Computed values

Formula, Symmetry, Case, Method, Remark, Result
MgF2(110), -, "top Mg atom (originally bonded to 5 F) carrying 1 acac (the surface has 1 F fewer), 1.58 nm² cell", r2SCAN+rVV10, -, Bader charge on Mg 1.80 e; Σq_Bader over the ligands -0.86 e; outward relaxation of the Mg atom 0.15 Å; smallest bond length linking the magnesium atom to the surface 2.01 Å; number of bonds anchoring the magnesium atom to the surface that remain 5
indium-doped TiO2 anatase with interstitial lithium (2 In in place of Ti and 2 Li_int in 8 formula units), -, "lowest arrangement found, stress-free, space group P1", r2SCAN+rVV10, not checked against measurements, shortest crystallographic axis length 3.896 Å; second-longest lattice constant 3.944 Å; largest lattice constant 9.666 Å; volume per formula unit 37.13 Å³; largest atomic shift from an ideal position 0.45 Å
clean (110) face of GaAs, -, "reaction Sn (adatom) + Ga (top layer) → Sn (top layer) + Ga (adatom) (an adatom's exchange into the top layer), 1.35 nm² cell", transition-state theory on rev-vdW-DF2//r2SCAN+rVV10, not checked against measurements, log10(k/s⁻¹) at 400 °C 5.6; log10(k/s⁻¹) at 550 °C 7.0; log10(k/s⁻¹) at 700 °C 7.9
RP-phase Ba2TiO4, -, "(001) film at 0% biaxial strain, space group Fmm2", DD-PBE0 on r2SCAN+rVV10 geometries, not checked against measurements, calculated VBM–CBM gap 3.75 eV
O vacancy near the interfaces of ZrO2 over SiO2 on Si(001), -, "2.2 Å into the amorphous SiO2 from interface 1, the upper (001) face of Si against SiO2, at a site bonded to 2 Si", HSE06, one site in one model; this method missed its lab check, "Fermi contact coupling of 29Si at the atom carrying the most spin, charge state +1 -1262.5 MHz"
N_O in amorphous In-Zn oxide (In:Zn = 1:2), -, "at an O site originally bonded to In at 2.11 Å, In at 2.13 Å, In at 2.26 Å, In at 2.32 Å", r2SCAN, "a learned potential made the glass; not checked against measurements, and a related check on crystals missed; one site in one model; includes a lasting rearrangement of the glass", (-/+) level relative to the valence band maximum 0.52 eV
"methylated amorphous SiO2 as a model for SiOCH, with 2.8 Si–CH3 nm⁻² and 1.4 OH nm⁻²", -, "trimethoxy(phenyl)silane adsorbed, 1.45 nm² cell, gas at 10 Pa", transition-state theory on optB88-vdW//r2SCAN+rVV10, not checked against measurements; one patch of a glass that a learned potential made; the slab may have a lower form, "base-10 logarithm of the equilibrium fractional coverage of the intact adsorbate at 250 °C, without reactions -2.8"
"Si(100)-(2×1), with one H on each dimer atom, then modified (added HF: 0.8 per nm²)", -, "recoil ejection of SiHF from the surface, kick along the outward normal to the group SiHF as a whole, which has 2 Si-Si bonds to the surface and whose Si lies 1.34 Å below the highest atom, 1.18 nm² cell at 0 K", r2SCAN molecular dynamics, this method missed its lab check on differences between elements' cohesive energies; the threshold for a recoil of one of its atoms alone could be quite different, min. recoil energy required for ejection 5.97 eV; minimum recoil energy for ejection over the removal energy at frozen geometry 1.34
cubic carbon (C), Fd-3m, "Hg_C center, net spin 1 μB at charge -1 and 0 μB at charge -2", DD-r2SCAN, -, (2-/-) level relative to the valence band maximum 3.95 eV; (2-/-) level's depth below the conduction band minimum 1.64 eV
"Sn-substituted InAs (F-43m, 1.56% Sn occupancy on the In site, 2.8×10²⁰ cm⁻³)", -, "periodic array of neutral dopants, at the undoped r2SCAN+rVV10 lattice, no spin-orbit coupling", r2SCAN, the same calculation in HSE06 missed its lab check; the sampled k-points may miss some valleys, "m*e,opt 0.244 m_e; unscreened free-carrier plasma energy 1.25 eV"
gaseous TiI2⁺, -, "doublet, cation of: titanium diiodide", ωB97X-D3(BJ), -, Hirshfeld charge on Ti 0.73 e; net charge on each I atom from Hirshfeld population analysis 0.13 e; spin population (Hirshfeld) of the titanium atom 1.09; per-atom I Hirshfeld spin population -0.05
gaseous ZrCp(NH2)3, -, name: triamido(cyclopentadienyl)zirconium, r2SCAN-D4//ωB97X-D3(BJ), not checked against measurements, VIE 7.94 eV; adiabatic ionization potential 7.47 eV
gaseous Mg(OH)(OtBu), -, name: (tert-butoxo)(hydroxo)magnesium, ωB97M-V//ωB97X-D3(BJ), -, contribution of magnesium 3s atomic orbitals to the molecular orbital holding the excess electron in the relaxed anion 59 %; contribution of oxygen 2p atomic orbitals to the molecular orbital holding the excess electron in the relaxed anion 6 %; fraction of the excess-electron orbital not spanned by the occupied free-atom shells at the anion equilibrium geometry 32 %; root-mean-square orbital radius r_rms of the excess electron (relaxed anion) 2.6 Å
cubic gallium arsenide, -, "O_i center, charge -2, no free-carrier scattering", PBEsol (partly with r2SCAN force constants) + T-matrix and Boltzmann transport, the same calculation in r2SCAN missed its lab check on dopants that give free carriers; the defect's scattering is probably a little low, "lattice thermal conductivity at 300 K for a defect concentration of 1 × 10¹⁷ cm⁻³ 35.9 W m-1 K-1; lattice thermal conductivity (LTC) with 1 × 10^18 defects/cm^3 at T = 300 K 35.5 W m-1 K-1; κL at 300 K with 1 × 10¹⁹ defects/cm³ 32.1 W m-1 K-1; kph (300 K, defect conc. 1e20 cm⁻³) 20.3 W m-1 K-1; lattice thermal conductivity κL (300 K, 1e21 defects/cm³) 8.45 W m-1 K-1"
2H-molybdenum disulfide, -, "(Cl_S–H_i) defect complex, 2H polytype, at the measured lattice, charge 0, atom: S with 3 Mo at 2.38 to 2.42 Å, 3.7 Å from the defect", PBEsol ΔSCF on r2SCAN geometries, "such values missed their lab check, which had only other elements", S 2p binding energy shift with respect to the pristine bulk -0.16 eV
"Ir/Ir(111), single adatom at an A-type step", -, -, transition-state theory on r2SCAN+rVV10, "this method missed its lab check on barriers; the prefactor is assumed, and may be tenfold off", per-path rate constant for interlayer exchange down the step at 25 °C 1.5e+06 s⁻¹; per-path rate constant for interlayer exchange down the step at 100 °C 2.7e+07 s⁻¹; per-path rate constant for interlayer exchange down the step at 250 °C 7.2e+08 s⁻¹; per-path rate constant for interlayer exchange down the step at 400 °C 4.5e+09 s⁻¹
clean (0001) facet of Ru, -, "reaction HfCl4 → HfCl3* + Cl*, 1.01 nm² cell, gas at 10 Pa", transition-state theory on optB88-vdW//r2SCAN+rVV10, "r2SCAN+rVV10 missed its lab check on sticking probabilities; the product can fall back, so it assumes a further step that takes 1 s; the saddle may be that of another motion", "base-10 logarithm of the per-site net rate in s⁻¹ at 150 °C, assuming no competing reactions -0.5; base-10 logarithm of the per-site net rate in s⁻¹ at 250 °C, assuming no competing reactions -0.4; base-10 logarithm of the per-site net rate in s⁻¹ at 350 °C, assuming no competing reactions -0.3; base-10 logarithm of the per-site net rate in s⁻¹ at 450 °C, assuming no competing reactions -0.3"
CuAl2, I4/mcm, "C trapped at a vacancy of Cu, C next to 5 Al, including the vacancy's formation, C taken from CH4 with release of H2, removed Cu referred to the pure element", r2SCAN+rVV10 on rescaled r2SCAN geometries, not checked against measurements, E_sol (no ZPE) 3.14 eV; E_sol incl. r2SCAN ZPE 2.57 eV
B + Fe system (two neutral atoms in free space), -, "lowest electronic state found, head-on collision, by centre-of-mass energy", scalar-relativistic Hartree-Fock, not checked against measurements, distance of closest approach at 3000 eV 0.192 Å
argutite (germanium dioxide), -, "Va_O center, charge 0, atom: Ge with 5 O at 1.81 to 1.86 Å, 2.1 Å from the defect", r2SCAN, the vacancy's electrons may be shared out unevenly, Ge Bader charge q (ground state) 2.44 e; defect-induced change in the Bader charge on germanium -0.14 e
amorphous Al2O3 layer between TaN(001) electrodes, -, interface 2, r2SCAN, one small model of the interface; the same calculation in HSE06 failed its lab check on electron barriers, hole Schottky barrier height at the metal/oxide interface 3.72 eV
amorphous indium gallium oxide with an atomic In:Ga ratio of 1:1, -, "In atom (bonded to 5 O; 2.77 Å from the defect) at interstitial H (charge -1; as a hydroxyl; nearest metals Ga at 2.5 Å, In at 2.6 Å, In at 2.8 Å, In at 2.9 Å and In at 3.0 Å)", r2SCAN, "such values missed their lab check, which had only other elements; a learned potential made the glass; metals trap two of the electrons, and in HSE06 such forms are almost never as stable as charge +1; includes a lasting rearrangement of the glass; the sign means little, as η is near 1", nuclear quadrupole interaction constant C_Q(¹¹⁵In) -275 MHz; quadrupolar asymmetry parameter ηQ 0.93
molecule of O2 occupying an interstice of an amorphous InGaZnO4 network quenched at 3 kelvin per picosecond, -, "charge 0, as a triplet O2 molecule, with O bonded to Zn at 2.43 Å, and O bonded to no metal", r2SCAN, a learned potential made the glass, oxygen–oxygen bond length 1.220 Å; highest harmonic vibrational frequency of the defect atoms (host fixed) 1463 cm^-1; mean QTAIM charge of those O atoms -0.09 e
dissociation of an isolated C2F5CH2OH molecule into CF3CF2CHOH and H⁻ upon capture of a free electron, -, "parent molecule: 2,2,3,3,3-pentafluoro-1-propanol", r2SCAN-D4//ωB97X-D3(BJ), not checked against measurements, "Eth (thermochemical, 0 K) 3.09 eV"